Relaxed structures from a DFT study of these cases:
- B on Si's site with added H near the interface of pseudomorphic Si0.75Ge0.25 on Si(001)
- B on Si's site near the interface of pseudomorphic Si0.75Ge0.25 on Si(001)

They can include metastable forms and reference structures, such as a clean host or a free molecule. Learned potentials proposed many of the starting structures, and made any amorphous part.

A periodic cell (BGe30HSi209), relaxed in HSE06:
241
Lattice="12.174 0 0 0 12.174 0 0 0 32.9198" pbc="T T T"
Si 7.909 0.598 0.682
Si 11.559 1.855 0.687
Si 3.033 3.03 0.706
Si 6.674 4.287 0.684
Ge 10.339 5.473 0.71
Si 1.825 6.683 0.704
Si 5.464 7.925 0.7
Ge 9.115 9.135 0.709
Ge 0.625 10.307 0.686
Si 4.265 11.564 0.711
Si 6.104 6.11 2.05
Ge 0.01 0.026 2.085
Si 3.657 1.215 2.077
Ge 7.308 2.444 2.08
Si 10.967 3.632 2.103
Si 2.403 4.849 2.057
Si 9.749 7.31 2.118
Si 1.229 8.478 2.106
Si 4.853 9.738 2.084
Si 8.467 10.98 2.085
Ge 4.247 5.497 3.436
Si 7.909 6.711 3.434
Si 1.863 0.611 3.466
Si 5.467 1.796 3.46
Si 9.163 3.029 3.476
Si 0.601 4.276 3.459
Si 11.58 7.893 3.476
Si 3.038 9.136 3.465
Si 6.666 10.354 3.459
Ge 10.303 11.569 3.497
Si 6.088 0.004 4.84
Si 3.611 7.321 4.842
Si 7.295 8.518 4.788
Si 10.975 9.709 4.829
Si 2.468 10.976 4.825
Si 9.72 1.246 4.897
Ge 1.21 2.436 4.872
Ge 4.869 3.626 4.878
Ge 8.534 4.88 4.854
Si 0.006 6.078 4.857
Si 7.887 0.644 6.226
Si 1.824 6.683 6.228
Ge 5.481 7.886 6.207
Ge 9.136 9.079 6.204
Ge 0.622 10.37 6.226
Si 4.262 11.619 6.203
Si 11.535 1.826 6.276
Si 3.031 3.051 6.29
Si 6.709 4.253 6.266
Si 10.386 5.465 6.254
Si 3.66 1.227 7.626
Si 7.306 2.442 7.626
Si 10.961 3.652 7.644
Si 2.432 4.88 7.63
Si 6.083 6.053 7.629
Si 9.725 7.247 7.622
Si 1.212 8.499 7.586
Ge 4.886 9.791 7.605
Ge 8.544 10.979 7.617
Si 0.004 0.031 7.651
Si 1.839 0.632 8.998
Si 5.48 1.859 8.987
Si 9.129 3.031 9.002
Si 0.617 4.267 9.007
Si 4.266 5.446 8.994
Si 7.908 6.648 8.978
Ge 11.558 7.917 9.008
Ge 3.01 9.146 9.007
Si 6.717 10.361 9.009
Si 10.38 11.578 9.032
Ge 6.128 0.036 10.389
Si 9.736 1.215 10.377
Si 1.258 2.455 10.367
Si 4.872 3.65 10.39
Si 8.491 4.845 10.359
Si 0.031 6.077 10.391
Ge 3.666 7.269 10.417
Ge 7.323 8.505 10.382
Si 10.958 9.765 10.419
Si 2.385 10.989 10.384
Ge 10.324 5.512 11.742
Si 7.961 0.638 11.806
Ge 11.595 1.798 11.756
Si 3.049 3.061 11.765
Si 6.696 4.259 11.76
Si 1.814 6.672 11.801
Si 5.51 7.873 11.804
Si 9.143 9.165 11.788
Si 0.613 10.345 11.777
Ge 4.233 11.579 11.774
Si 7.335 2.469 13.147
Si 1.247 8.526 13.129
Si 3.621 1.249 13.152
Ge 10.96 3.663 13.188
Si 2.451 4.867 13.162
Si 6.112 6.064 13.166
Si 9.702 7.341 13.15
Ge 4.904 9.713 13.198
Si 8.537 10.974 13.165
Si 0.014 12.132 13.174
Si 1.835 0.585 14.517
Ge 5.484 1.836 14.537
Si 0.65 4.26 14.538
Si 4.279 5.472 14.525
Si 7.917 6.705 14.545
Ge 11.562 7.95 14.518
Si 10.356 11.557 14.533
Si 9.103 3.095 14.568
Si 3.031 9.107 14.551
Si 6.756 10.352 14.58
Ge 9.72 1.226 15.922
Ge 1.232 2.417 15.933
Si 4.88 3.687 15.935
Si 8.535 4.917 15.949
Ge 0.004 6.074 15.944
Si 3.691 7.298 15.895
Si 7.355 8.518 15.94
Si 10.935 9.764 15.937
Si 2.456 10.954 15.89
Si 6.096 12.156 15.931
Si 0.604 10.409 17.246
Si 7.883 0.596 17.317
Si 11.555 1.83 17.329
Si 3.079 3.06 17.312
Si 6.706 4.279 17.291
Si 1.895 6.664 17.275
Si 5.504 7.916 17.272
Si 9.168 9.097 17.349
Si 4.261 11.565 17.277
Si 10.332 5.513 17.369
Si 1.427 8.604 18.498
Si 4.893 9.744 18.633
Si 12.164 0.002 18.677
Si 3.661 1.218 18.651
Si 7.3 2.442 18.654
Si 10.949 3.657 18.671
Si 2.442 4.868 18.686
Si 6.103 6.1 18.653
Si 8.524 10.946 18.657
Si 9.854 7.344 18.813
H 0.17 8.161 19.403
Si 1.821 0.639 20.011
Si 5.479 1.827 20.017
Si 9.129 3.02 20.023
Si 0.573 4.334 20.03
Si 4.276 5.49 20.02
Si 7.928 6.696 20.021
Si 3.091 9.163 20.041
Si 6.703 10.338 20.019
Si 10.357 11.486 20.029
B 11.316 7.83 20.19
Si 12.064 6.24 21.282
Si 10.959 9.551 21.28
Si 9.742 1.172 21.366
Si 1.194 2.477 21.364
Si 4.86 3.652 21.376
Si 8.507 4.854 21.378
Si 3.631 7.3 21.382
Si 7.287 8.506 21.384
Si 2.411 10.981 21.378
Si 6.081 12.168 21.371
Si 7.909 0.596 22.73
Si 11.554 1.821 22.722
Si 3.025 3.052 22.726
Si 6.683 4.253 22.736
Si 10.339 5.487 22.714
Si 1.753 6.713 22.685
Si 5.457 7.911 22.738
Si 9.131 9.113 22.717
Si 0.56 10.302 22.681
Si 4.25 11.568 22.731
Si 3.637 1.222 24.084
Si 7.296 2.425 24.087
Si 10.947 3.656 24.073
Si 2.397 4.89 24.056
Si 6.071 6.082 24.092
Si 9.717 7.293 24.091
Si 1.207 8.524 24.082
Si 4.856 9.741 24.092
Si 8.522 10.942 24.08
Si 12.156 12.146 24.053
Si 1.805 0.594 25.426
Si 5.466 1.822 25.443
Si 9.123 3.044 25.439
Si 0.594 4.261 25.438
Si 4.229 5.481 25.429
Si 11.551 7.91 25.44
Si 3.029 9.131 25.446
Si 6.691 10.341 25.441
Si 10.341 11.562 25.441
Si 7.897 6.69 25.453
Si 9.733 1.218 26.801
Si 1.204 2.428 26.79
Si 4.849 3.653 26.791
Si 8.506 4.861 26.807
Si 12.16 6.085 26.803
Si 3.638 7.303 26.8
Si 7.294 8.518 26.808
Si 10.947 9.736 26.803
Si 2.423 10.958 26.802
Si 6.077 12.169 26.801
Si 7.902 0.608 28.159
Si 11.558 1.828 28.163
Si 3.031 3.037 28.155
Si 6.674 4.255 28.16
Si 10.334 5.472 28.163
Si 1.815 6.695 28.161
Si 5.466 7.907 28.159
Si 9.121 9.131 28.165
Si 0.6 10.347 28.162
Si 4.25 11.563 28.163
Si 12.171 0.001 29.521
Si 3.645 1.219 29.524
Si 7.287 2.43 29.523
Si 10.948 3.651 29.531
Si 2.427 4.867 29.517
Si 6.069 6.081 29.521
Si 9.725 7.299 29.52
Si 1.213 8.523 29.523
Si 4.862 9.733 29.517
Si 8.513 10.96 29.525
Si 1.821 0.608 30.887
Si 5.466 1.825 30.895
Si 9.115 3.038 30.883
Si 0.609 4.263 30.885
Si 4.246 5.476 30.89
Si 7.894 6.695 30.876
Si 11.556 7.906 30.872
Si 3.046 9.123 30.884
Si 6.683 10.349 30.881
Si 10.344 11.573 30.879
Si 1.215 2.436 32.248
Si 8.488 4.865 32.231
Si 0.015 6.096 32.239
Si 7.268 8.514 32.235
Si 10.947 9.735 32.214
Si 2.469 10.96 32.234
Si 9.736 1.219 32.253
Si 4.85 3.652 32.258
Si 3.643 7.301 32.26
Si 6.08 12.169 32.253

A periodic cell (BGe30HSi209, charge -1, net moment 1 μB), relaxed in HSE06:
241
Lattice="12.174 0 0 0 12.174 0 0 0 32.9198" pbc="T T T"
Si 7.916 0.605 0.68
Si 11.566 1.861 0.685
Si 3.04 3.037 0.705
Si 6.681 4.294 0.683
Ge 10.345 5.48 0.709
Si 1.832 6.689 0.702
Si 5.471 7.933 0.698
Ge 9.122 9.141 0.708
Ge 0.632 10.313 0.684
Si 4.271 11.571 0.709
Ge 0.014 0.031 2.085
Si 3.66 1.221 2.078
Ge 7.311 2.449 2.08
Si 10.97 3.637 2.104
Si 2.407 4.855 2.057
Si 6.108 6.117 2.05
Si 9.753 7.315 2.119
Si 1.232 8.483 2.106
Si 4.857 9.744 2.084
Si 8.47 10.985 2.086
Ge 4.25 5.503 3.438
Si 7.911 6.716 3.437
Si 1.865 0.617 3.469
Si 5.469 1.801 3.462
Si 9.165 3.034 3.479
Si 0.604 4.281 3.461
Si 11.583 7.899 3.478
Si 3.04 9.142 3.467
Si 6.668 10.358 3.462
Ge 10.305 11.574 3.499
Si 6.087 0.008 4.844
Si 3.61 7.325 4.845
Si 7.294 8.521 4.792
Si 10.974 9.713 4.833
Si 2.468 10.98 4.828
Si 9.719 1.25 4.902
Ge 1.208 2.44 4.876
Ge 4.868 3.63 4.883
Ge 8.532 4.883 4.859
Si 0.005 6.082 4.861
Si 7.885 0.647 6.232
Si 1.822 6.686 6.232
Ge 5.479 7.888 6.214
Ge 9.134 9.083 6.21
Ge 0.62 10.374 6.231
Si 4.261 11.623 6.208
Si 11.531 1.831 6.283
Si 3.029 3.054 6.296
Si 6.706 4.256 6.273
Si 10.383 5.468 6.261
Si 3.655 1.23 7.633
Si 7.301 2.444 7.634
Si 2.426 4.883 7.637
Si 6.076 6.054 7.638
Si 9.719 7.249 7.63
Si 1.207 8.502 7.593
Ge 4.881 9.793 7.612
Ge 8.538 10.98 7.625
Si -0.001 0.034 7.657
Si 10.954 3.656 7.654
Si 1.834 0.635 9.007
Si 5.474 1.859 8.997
Si 9.12 3.036 9.015
Si 0.611 4.271 9.016
Si 4.258 5.446 9.006
Si 7.9 6.65 8.988
Ge 11.552 7.919 9.016
Ge 3.003 9.147 9.015
Si 6.71 10.362 9.019
Si 10.376 11.58 9.039
Ge 6.116 0.034 10.401
Si 9.729 1.216 10.385
Si 1.251 2.458 10.377
Si 4.861 3.646 10.403
Si 8.476 4.848 10.375
Si 0.022 6.079 10.402
Ge 3.655 7.271 10.429
Ge 7.311 8.505 10.395
Si 10.95 9.766 10.429
Si 2.375 10.99 10.394
Si 7.953 0.638 11.813
Ge 11.587 1.8 11.766
Si 3.04 3.055 11.783
Si 6.677 4.265 11.78
Ge 10.313 5.515 11.756
Si 1.803 6.675 11.814
Si 5.495 7.875 11.82
Si 9.133 9.164 11.798
Si 0.605 10.342 11.788
Ge 4.221 11.575 11.79
Si 1.232 8.525 13.149
Si 3.602 1.237 13.175
Si 7.324 2.467 13.155
Ge 10.951 3.665 13.2
Si 2.442 4.867 13.172
Si 6.081 6.068 13.194
Si 9.692 7.345 13.167
Ge 4.88 9.708 13.221
Si 8.524 10.974 13.173
Si 0.006 12.132 13.182
Si 1.819 0.557 14.549
Ge 5.474 1.831 14.544
Si 0.643 4.262 14.545
Ge 11.547 7.95 14.543
Si 10.348 11.553 14.534
Si 9.09 3.098 14.577
Si 4.242 5.491 14.566
Si 7.898 6.709 14.555
Si 3.01 9.101 14.584
Si 6.741 10.352 14.587
Ge 9.709 1.222 15.92
Ge 1.228 2.415 15.932
Si 4.874 3.685 15.937
Si 2.406 10.921 15.945
Si 6.076 12.15 15.945
Si 8.525 4.922 15.958
Ge 0.018 6.071 15.961
Si 3.62 7.301 15.965
Si 7.328 8.52 15.951
Si 10.937 9.782 15.955
Si 7.872 0.593 17.32
Si 11.55 1.824 17.321
Si 3.08 3.055 17.308
Si 6.695 4.288 17.297
Si 5.475 7.92 17.285
Si 9.156 9.1 17.337
Si 0.592 10.311 17.337
Si 4.239 11.545 17.29
Si 10.329 5.529 17.362
Si 1.812 6.739 17.387
Si 3.651 1.211 18.65
Si 10.932 3.652 18.648
Si 7.292 2.445 18.652
Si 2.434 4.864 18.666
Si 6.11 6.113 18.665
Si 4.817 9.718 18.661
Si 8.505 10.941 18.659
Si 12.154 12.164 18.657
Si 9.93 7.389 18.8
Si 0.995 8.472 18.807
Si 1.81 0.622 20.006
Si 5.472 1.827 20.013
Si 9.125 3.027 20.014
Si 0.575 4.284 19.995
Si 4.264 5.502 20.023
Si 7.978 6.724 19.991
B 11.53 7.961 19.98
Si 2.957 9.114 20.004
Si 6.668 10.328 20.009
Si 10.352 11.498 20.022
H 1.508 6.479 20.378
Si 0.045 6.355 21.113
Si 11.016 9.545 21.206
Si 9.747 1.184 21.357
Si 1.202 2.462 21.361
Si 4.877 3.666 21.366
Si 8.547 4.883 21.355
Si 3.645 7.329 21.39
Si 7.319 8.516 21.372
Si 2.428 10.963 21.366
Si 6.088 12.17 21.364
Si 7.919 0.603 22.72
Si 11.562 1.825 22.718
Si 3.038 3.061 22.715
Si 6.715 4.271 22.718
Si 10.415 5.519 22.654
Si 1.799 6.74 22.728
Si 5.49 7.925 22.722
Si 9.188 9.128 22.667
Si 0.569 10.318 22.662
Si 4.257 11.574 22.72
Si 10.973 3.683 24.042
Si 9.756 7.307 24.05
Si 12.166 12.151 24.047
Si 3.65 1.23 24.073
Si 7.313 2.438 24.072
Si 2.413 4.89 24.064
Si 6.094 6.095 24.077
Si 1.216 8.556 24.091
Si 4.879 9.75 24.079
Si 8.551 10.941 24.053
Si 1.817 0.603 25.417
Si 5.481 1.834 25.43
Si 9.145 3.064 25.415
Si 0.607 4.266 25.435
Si 4.254 5.49 25.421
Si 7.931 6.698 25.424
Si 11.563 7.924 25.435
Si 3.051 9.148 25.44
Si 6.717 10.35 25.422
Si 10.352 11.571 25.433
Si 6.098 0.004 26.785
Si 9.748 1.234 26.785
Si 1.215 2.433 26.785
Si 4.867 3.662 26.785
Si 8.526 4.874 26.791
Si 0 6.096 26.795
Si 3.654 7.313 26.79
Si 7.317 8.524 26.788
Si 10.957 9.747 26.799
Si 2.441 10.971 26.797
Si 7.918 0.622 28.147
Si 3.045 3.047 28.147
Si 6.693 4.266 28.15
Si 5.486 7.915 28.145
Si 11.569 1.835 28.157
Si 10.348 5.481 28.156
Si 1.83 6.704 28.153
Si 9.132 9.14 28.16
Si 0.615 10.356 28.154
Si 4.27 11.576 28.154
Si 0.007 0.007 29.516
Si 3.659 1.228 29.518
Si 7.301 2.44 29.516
Si 10.959 3.659 29.525
Si 2.438 4.876 29.511
Si 6.082 6.09 29.513
Si 9.736 7.307 29.514
Si 1.225 8.531 29.516
Si 4.877 9.741 29.506
Si 8.523 10.971 29.516
Si 1.833 0.616 30.881
Si 5.478 1.835 30.89
Si 9.126 3.046 30.88
Si 0.619 4.27 30.88
Si 4.258 5.484 30.884
Si 7.904 6.702 30.872
Si 11.567 7.914 30.867
Si 3.059 9.131 30.876
Si 6.694 10.358 30.875
Si 10.354 11.58 30.875
Si 6.087 0.004 32.249
Si 1.223 2.443 32.245
Si 8.496 4.872 32.229
Si 0.022 6.103 32.236
Si 7.276 8.523 32.231
Si 10.954 9.741 32.211
Si 2.478 10.966 32.229
Si 9.744 1.225 32.25
Si 4.858 3.661 32.255
Si 3.652 7.309 32.256

A periodic cell (BGe30HSi209, charge -2), relaxed in HSE06:
241
Lattice="12.174 0 0 0 12.174 0 0 0 32.9198" pbc="T T T"
Si 7.913 0.599 0.677
Si 11.563 1.855 0.682
Si 3.036 3.032 0.701
Si 6.678 4.289 0.68
Ge 10.342 5.475 0.706
Si 1.828 6.684 0.699
Si 5.467 7.927 0.696
Ge 9.118 9.135 0.705
Ge 0.628 10.308 0.681
Si 4.268 11.566 0.706
Si 6.105 6.111 2.048
Ge 0.011 0.026 2.082
Si 3.657 1.216 2.075
Ge 7.308 2.444 2.077
Si 10.968 3.632 2.101
Si 2.404 4.85 2.055
Si 9.75 7.309 2.116
Si 1.229 8.478 2.103
Si 4.854 9.739 2.081
Si 8.467 10.98 2.083
Ge 4.247 5.497 3.436
Si 7.909 6.711 3.435
Si 1.863 0.611 3.467
Si 5.466 1.796 3.46
Si 9.163 3.029 3.477
Si 0.601 4.276 3.459
Si 11.58 7.894 3.476
Si 3.038 9.136 3.465
Si 6.666 10.354 3.46
Ge 10.303 11.569 3.498
Si 6.085 0.003 4.842
Si 3.608 7.32 4.844
Si 7.292 8.516 4.791
Si 10.972 9.708 4.832
Si 2.466 10.975 4.827
Si 9.717 1.246 4.901
Ge 1.206 2.435 4.875
Ge 4.866 3.625 4.881
Ge 8.531 4.879 4.857
Si 0.003 6.077 4.86
Si 7.883 0.642 6.231
Si 1.82 6.682 6.232
Ge 5.477 7.884 6.213
Ge 9.132 9.078 6.209
Ge 0.619 10.369 6.23
Si 4.259 11.618 6.208
Si 11.53 1.827 6.282
Si 3.027 3.05 6.295
Si 6.705 4.252 6.272
Si 10.382 5.464 6.26
Si 3.654 1.226 7.632
Si 7.301 2.44 7.633
Si 2.426 4.879 7.637
Si 6.076 6.05 7.638
Si 9.719 7.245 7.63
Si 1.206 8.497 7.594
Ge 4.879 9.789 7.612
Ge 8.537 10.976 7.625
Si 12.173 0.03 7.657
Si 10.954 3.651 7.654
Si 1.833 0.631 9.007
Si 5.474 1.856 8.996
Si 9.12 3.032 9.014
Si 0.611 4.267 9.018
Si 4.258 5.443 9.007
Si 7.899 6.646 8.989
Ge 11.552 7.915 9.018
Ge 3.003 9.143 9.018
Si 6.709 10.358 9.02
Si 10.375 11.576 9.039
Ge 6.116 0.032 10.401
Si 9.73 1.212 10.385
Si 1.251 2.454 10.378
Si 4.862 3.643 10.404
Si 8.479 4.845 10.376
Si 0.022 6.075 10.405
Ge 3.655 7.266 10.432
Ge 7.311 8.501 10.396
Si 10.95 9.763 10.431
Si 2.375 10.987 10.395
Si 7.954 0.635 11.814
Ge 11.588 1.795 11.768
Si 3.041 3.052 11.784
Si 6.68 4.261 11.78
Ge 10.313 5.511 11.76
Si 1.803 6.672 11.818
Si 5.496 7.872 11.823
Si 9.133 9.161 11.8
Si 0.605 10.339 11.791
Ge 4.221 11.574 11.791
Si 3.602 1.236 13.178
Si 7.327 2.464 13.156
Ge 10.953 3.659 13.203
Si 2.444 4.863 13.175
Si 6.085 6.064 13.195
Si 9.693 7.343 13.17
Si 1.232 8.522 13.153
Ge 4.88 9.708 13.222
Si 8.526 10.971 13.175
Si 0.007 12.129 13.187
Ge 5.477 1.83 14.546
Si 0.645 4.256 14.55
Ge 11.547 7.949 14.549
Si 10.349 11.547 14.539
Si 1.821 0.556 14.553
Si 9.092 3.093 14.581
Si 4.246 5.487 14.567
Si 7.901 6.705 14.56
Si 3.012 9.103 14.586
Si 6.741 10.35 14.589
Ge 9.713 1.218 15.925
Ge 1.232 2.412 15.941
Si 4.875 3.68 15.94
Si 2.4 10.92 15.949
Si 6.077 12.149 15.948
Si 8.533 4.918 15.964
Ge 0.021 6.068 15.961
Si 3.622 7.299 15.959
Si 7.329 8.517 15.955
Si 10.943 9.781 15.965
Si 7.875 0.591 17.325
Si 11.55 1.822 17.331
Si 3.082 3.062 17.318
Si 6.699 4.284 17.298
Si 5.475 7.914 17.288
Si 9.158 9.093 17.339
Si 4.239 11.544 17.288
Si 10.337 5.524 17.371
Si 1.82 6.735 17.379
Si 0.601 10.29 17.352
Si 3.65 1.209 18.651
Si 7.296 2.444 18.659
Si 10.943 3.649 18.665
Si 2.436 4.876 18.674
Si 6.118 6.107 18.671
Si 4.822 9.721 18.661
Si 8.512 10.936 18.663
Si 12.157 12.155 18.655
Si 9.931 7.386 18.809
Si 1.017 8.431 18.833
Si 1.81 0.618 20.01
Si 5.471 1.825 20.015
Si 9.124 3.039 20.026
Si 0.588 4.287 20.004
Si 4.269 5.498 20.019
Si 7.983 6.711 20.001
B 11.522 7.969 19.974
Si 2.968 9.114 20.004
Si 6.674 10.322 20.011
Si 10.356 11.497 20.029
H 1.598 6.708 20.116
Si 0.196 6.387 21.015
Si 11.013 9.537 21.205
Si 9.747 1.186 21.356
Si 1.192 2.456 21.358
Si 4.87 3.662 21.368
Si 8.561 4.888 21.388
Si 3.637 7.32 21.376
Si 7.322 8.509 21.375
Si 2.431 10.958 21.363
Si 6.088 12.165 21.364
Si 10.49 5.553 22.584
Si 7.919 0.599 22.72
Si 11.554 1.832 22.725
Si 3.028 3.057 22.713
Si 6.711 4.266 22.71
Si 1.803 6.723 22.715
Si 5.484 7.913 22.712
Si 9.191 9.112 22.674
Si 0.571 10.306 22.661
Si 4.257 11.568 22.72
Si 10.947 3.712 24.017
Si 9.75 7.268 24.033
Si 8.548 10.931 24.049
Si 12.161 12.146 24.04
Si 3.646 1.226 24.07
Si 7.309 2.436 24.07
Si 2.407 4.888 24.066
Si 6.09 6.088 24.075
Si 1.216 8.534 24.083
Si 4.876 9.738 24.074
Si 1.811 0.598 25.412
Si 5.478 1.828 25.427
Si 9.149 3.058 25.407
Si 0.589 4.257 25.42
Si 4.25 5.48 25.417
Si 7.929 6.697 25.419
Si 11.55 7.912 25.419
Si 3.043 9.14 25.433
Si 6.712 10.342 25.419
Si 10.349 11.564 25.429
Si 9.741 1.228 26.779
Si 1.206 2.431 26.776
Si 4.865 3.656 26.784
Si 8.52 4.868 26.783
Si 12.168 6.089 26.784
Si 3.65 7.306 26.784
Si 7.308 8.516 26.786
Si 10.953 9.734 26.789
Si 2.438 10.964 26.791
Si 6.093 12.171 26.781
Si 7.914 0.614 28.144
Si 3.038 3.041 28.14
Si 6.692 4.26 28.147
Si 10.344 5.475 28.148
Si 1.823 6.697 28.145
Si 5.478 7.911 28.143
Si 0.609 10.348 28.147
Si 11.564 1.827 28.152
Si 9.127 9.134 28.154
Si 4.265 11.57 28.15
Si 0.003 0 29.51
Si 3.654 1.224 29.513
Si 7.298 2.433 29.513
Si 10.955 3.653 29.519
Si 2.434 4.87 29.505
Si 6.078 6.084 29.508
Si 9.731 7.3 29.508
Si 1.22 8.524 29.51
Si 4.871 9.735 29.504
Si 8.518 10.963 29.513
Si 1.828 0.609 30.876
Si 5.473 1.83 30.886
Si 9.123 3.04 30.876
Si 0.615 4.264 30.875
Si 4.253 5.478 30.879
Si 7.9 6.696 30.868
Si 11.562 7.907 30.861
Si 3.052 9.126 30.872
Si 6.689 10.351 30.872
Si 10.349 11.574 30.87
Si 9.741 1.219 32.247
Si 1.219 2.437 32.241
Si 8.492 4.866 32.225
Si 0.019 6.097 32.232
Si 7.272 8.516 32.228
Si 10.951 9.735 32.206
Si 2.474 10.961 32.226
Si 6.083 12.172 32.245
Si 4.855 3.655 32.251
Si 3.648 7.303 32.252
